First-principles data

According to r²SCAN+SOC, HfPtGe (space group Pnma) (remark: The undoped crystal's own electrons and holes change the coefficient by 10 μV/K or more up to 10²⁰ per cm³ at 300 K, up to 10²¹ at 600 K and up to 10²¹ at 900 K, and the second set's often at heavier doping and lower temperature too. Those values, of which some even have their sign reversed, hang on the overlap, and on giving electrons and holes the same relaxation time. HSE06 gives these bands no gap) has a undoped Seebeck coefficient (a, 300 K) of 24 μV/K, a undoped Seebeck coefficient (a, 600 K) of 50 μV/K, a undoped Seebeck coefficient (a, 900 K) of 46 μV/K, a undoped Seebeck coefficient (b, 300 K) of -40 μV/K, a undoped Seebeck coefficient (b, 600 K) of -48 μV/K and a undoped Seebeck coefficient (b, 900 K) of -47 μV/K. According to HSE06+SOC, BiGeTe3 (space group C2/m) has a undoped Seebeck coefficient (third, 300 K) of 81 μV/K, a undoped Seebeck coefficient (third, 600 K) of 78 μV/K and a undoped Seebeck coefficient (third, 900 K) of 83 μV/K. At the HSE06 hybrid DFT level, SmCuSn (space group P6_3mc) shows a undoped Seebeck coefficient (a, 300 K) of -12 μV/K, a undoped Seebeck coefficient (a, 600 K) of -21 μV/K, a undoped Seebeck coefficient (a, 900 K) of -25 μV/K, a undoped Seebeck coefficient (c, 300 K) of -17 μV/K, a undoped Seebeck coefficient (c, 600 K) of -30 μV/K and a undoped Seebeck coefficient (c, 900 K) of -38 μV/K. At the HSE06+SOC level, ordered Sr0.5Ca1.5Si (space group Pmc2_1) shows a undoped Seebeck coefficient (600 K) of -290 μV/K and a undoped Seebeck coefficient (900 K) of -253 μV/K.